Simulation summary

Calculations on 4-methylamino-3-penten-2-one adsorbed on α-cristobalite SiO2(101) with 4.9 single silanols per nm² (associative (non-dissociative) adsorption at 0.61 nm⁻²) with r2SCAN+rVV10 yield a smallest H-acceptor separation among surface-donated O-H···O hydrogen bonds of 1.60 Å, a largest C-C bond length change, adsorbed minus free molecule of 0.014 Å, a maximum change in C–O bond length upon adsorption of 0.013 Å and a maximum change in C–N bond length upon adsorption of -0.012 Å.